Calculated properties

According to r2SCAN+D3(BJ), CHN₅Te₃ (Cc, no. 9) has an E_form of 0.51 eV per atom.